Simulation summary

Formula, Case, Functional, Remark, "F 1s core ionization energy (relative to the vacuum level of the surface with no adsorbate, calibrated using one experimental peak) [eV]"
"hydroxylated monoclinic HfO2(-111), with 2.3 terminal OH and 2.3 bridging OH per nm²", "F atom (bonded to W; F-W 1.84 Å; one of 2 alike) of intact adsorbed WF6, coverage 0.76 per nm²", HSE06 ΔSCF on r2SCAN+rVV10 geometries, "its lab check passed, but had no case like this", 690.39
bare amorphous InGaZnO4, "F atom (bonded to Ga of the surface; F-surface Ga 1.76 Å) of reacted XeF2 (split into Xe (on Zn) and 2 × F (on Ga)), coverage 0.86 per nm²", r2SCAN ΔSCF on r2SCAN+rVV10 geometries, "its lab check passed, but had no case like this; one small patch, and a learned potential made the glass; other products may be lower", 690.33
hydrogen-passivated Si(100)-2×1 surface with a single H on every dimer atom, "F atom (in F2Si; bonded to Si; one of 2 alike) of reacted SiF2 (inserted into a surface Si-Si bond), at a coverage of 0.85/nm²", r2SCAN ΔSCF on r2SCAN+rVV10 geometries, "its lab check passed, but had no case like this; other products may be lower", 690.79
amorphous SiO2 with 2.1 OSiMe3 and 2.1 OH per nm², "F atom (bonded to Si of the surface) of reacted MoF6 (split into CH3F5Mo (with CH3 from the slab, with no bond to the surface) and F (on Si)), at a coverage of 0.69/nm²", PBEsol ΔSCF on r2SCAN+rVV10 geometries, "its lab check passed, but had no case like this; one small patch, and a learned potential made the glass; the surface is metastable, as it has a lower form; other products may be lower", 691.52
bare α-Al2O3 (0001) substrate, "F atom (bonded to W, and to Al of the surface; F-W 2.09 Å, F-surface Al 1.80 Å) of intact adsorbed WF6, at a coverage of 0.73/nm²", HSE06 ΔSCF on r2SCAN+rVV10 geometries, "its lab check passed, but had no case like this; partly dissociated, with a bond stretched by over 18%; at best metastable, as a reacted form is lower; a bond of the surface opens", 691.64